Calculated properties

Q: What does GGA-PBEsol give for tungsten chromium boride (WCrB8) (space group C2/m, monoclinic) (remark: doubtful: it includes the strain energy of another functional's geometry)?
A: The formation energy is -0.23 eV/atom.